DFT results

Formula; Space group; Theory; Computed Eg [eV]
Ga₂AuCa₅; I4/mcm, no. 140; r2SCAN meta-GGA; 0.00